When the point defect H_{i} in hexagonal LaYCu4 (space group P6/mmm, no. 191) is calculated with DFT-r2SCAN, the H binding energy (one added atom) is 0.47 eV, the volume change on inserting one H atom is 2.9 Å^3 and the ΔM_tot of the cell on adding one H atom is 0.00 μ_B. We ran DFT-r2SCAN on the point defect H_{i} in tetragonal LaAl2 (space group I41/amd, no. 141) and found that its H binding energy (one added atom) is 0.66 eV, its volume change on inserting one H atom is -1.6 Å^3 and its ΔM_tot of the cell on adding one H atom is 0.00 μ_B. When the point defect H_{i} in B2 YPd is calculated with DFT-r2SCAN, the H binding energy (one added atom) is 0.30 eV, the volume change on inserting one H atom is 2.3 Å^3 and the ΔM_tot of the cell on adding one H atom is 0.00 μ_B. When the point defect H_{i} in hexagonal DyCuSi (space group P63/mmc, no. 194) is calculated with DFT-r2SCAN (remark: 4f moments left out), the H binding energy (one added atom) is 0.19 eV, the volume change on inserting one H atom is 2.7 Å^3 and the ΔM_tot of the cell on adding one H atom is 0.00 μ_B. We ran DFT-r2SCAN on interstitial H in Gd3Sc3Pd2Pt (space group P-62m) and found that its H binding energy (one added atom) is 0.69 eV, its volume change on inserting one H atom is 1.2 Å^3 and its ΔM_tot of the cell on adding one H atom is -0.45 μ_B. We ran DFT-r2SCAN on the point defect H_{i} in hexagonal SmPdIn (space group P-62m, no. 189) (remark: 4f moments left out) and found that its H binding energy (one added atom) is 0.54 eV, its volume change on inserting one H atom is 4.3 Å^3 and its ΔM_tot of the cell on adding one H atom is 0.00 μ_B. We ran DFT-r2SCAN on the point defect H_{i} in monoclinic LuPt2Si2 (space group C2/m, no. 12) and found that its H binding energy (one added atom) is -0.65 eV, its volume change on inserting one H atom is 2.2 Å^3 and its ΔM_tot of the cell on adding one H atom is 0.00 μ_B. We ran DFT-r2SCAN on the point defect H_{i} in tetragonal UIr2Si2 (space group I4/mmm, no. 139) and found that its H binding energy (one added atom) is -0.77 eV, its volume change on inserting one H atom is 2.1 Å^3 and its ΔM_tot of the cell on adding one H atom is 0.09 μ_B. We ran DFT-r2SCAN on the point defect H_{i} in hexagonal Ni6Si2B (space group P-62m, no. 189) and found that its H binding energy (one added atom) is -0.53 eV, its volume change on inserting one H atom is 3.2 Å^3 and its ΔM_tot of the cell on adding one H atom is 0.00 μ_B. When the point defect H_{i} in tetragonal SmIrSi3 (space group I4mm, no. 107) is calculated with DFT-r2SCAN (remark: 4f moments left out), the H binding energy (one added atom) is -0.62 eV, the volume change on inserting one H atom is 4.3 Å^3 and the ΔM_tot of the cell on adding one H atom is 0.00 μ_B. When the point defect H_{i} in monoclinic Tb2YNi2 (space group C2/m, no. 12) is calculated with DFT-r2SCAN (remark: 4f moments left out), the H binding energy (one added atom) is 0.97 eV, the volume change on inserting one H atom is 3.5 Å^3 and the ΔM_tot of the cell on adding one H atom is -1.4 μ_B. When the point defect H_{i} in cubic GdMg3 (space group Fm-3m, no. 225) is calculated with DFT-r2SCAN, the H binding energy (one added atom) is 0.15 eV, the volume change on inserting one H atom is 1.1 Å^3 and the ΔM_tot of the cell on adding one H atom is 0.00 μ_B. When the point defect H_{i} in C15 CaNi2 (space group Fd-3m, no. 227) is calculated with DFT-r2SCAN, the H binding energy (one added atom) is 0.39 eV, the volume change on inserting one H atom is 5.2 Å^3 and the ΔM_tot of the cell on adding one H atom is -0.40 μ_B. When the point defect H_{i} in orthorhombic YbNiGa (space group Pnma, no. 62) is calculated with DFT-r2SCAN, the H binding energy (one added atom) is 0.35 eV, the volume change on inserting one H atom is 2.5 Å^3 and the ΔM_tot of the cell on adding one H atom is 0.00 μ_B. When the point defect H_{i} in tetragonal CaNi4Zn2 (space group P42/mnm, no. 136) is calculated with DFT-r2SCAN, the H binding energy (one added atom) is 0.51 eV, the volume change on inserting one H atom is 1.4 Å^3 and the ΔM_tot of the cell on adding one H atom is 0.00 μ_B. When the point defect H_{i} in monoclinic Ca3YNi6 (space group P2/m, no. 10) is calculated with DFT-r2SCAN, the H binding energy (one added atom) is 0.48 eV, the volume change on inserting one H atom is 4.9 Å^3 and the ΔM_tot of the cell on adding one H atom is 0.00 μ_B.